First-principles data

r2SCAN+rVV10 run on amorphous Al2O3 with 7.2 OH per 100 Å² of surface, reaction CF3C2H4SH → C3H4F3S* + H* (by S-H scission), in-plane cell area 1.11 nm² (remark: one patch of a glass that a learned potential made; the slab has a lower form) finished: Bader charge of the reacting O atom at the transition state = -1.59 e, Bader charge of the reacting Al atom at the transition state = 2.57 e, Bader charge of the reacting S atom at the transition state = -0.60 e, Bader charge of the reacting H atom at the transition state = 0.45 e
r2SCAN+rVV10 run on amorphous SiO2 with 4.1 OH per 100 Å² of surface, reaction O-[C4H12NSi]* + HfCpCl3 → O-Hf(C5H5)Cl2* + [C4H12NSi]Cl (HfCpCl3 = trichloro(cyclopentadienyl)hafnium) at a full inhibitor layer of bis(dimethylamino)dimethylsilane (bound by SiMe2(NMe2)2 + H* → SiC4H12N* + C2H7N; 2.1 per nm²), less one molecule per cell,, in-plane cell area 1.45 nm² (remark: one patch of a glass that a learned potential made; the reference layer relaxed to a lower form; the slab has a lower form) finished: Bader charge of the reacting O atom at the transition state = -1.58 e, Bader charge of the reacting Si atom at the transition state = 2.94 e, Bader charge of the reacting Hf atom at the transition state = 2.41 e, Bader charge of the reacting Cl atom at the transition state = -0.71 e